Calculated properties

Q: What does r2SCAN give for Pd<sub>8</sub>Au<sub>2</sub>Se in Imm2, #44?
A: The unscreened plasma energy of free electrons is 3.08 eV, the least unscreened plasma energy over polarisations is 2.54 eV, the lowest plasmon is 21.80 eV, the plasmonic quality −ε1/ε2 at 633 nm is 0.40, the sunlight absorbed by an opaque piece is 36 % and the daylight through a 10 nm film is 26 %.

Task: estimate the r2SCAN result for Y<sub>5</sub>Ge<sub>3</sub>S in P6<sub>3</sub>/mcm, #193.
Answer: resistivity times mean free path along worst axis 53.2 ×10⁻¹⁶ Ω m² and spin polarisation of current 52 %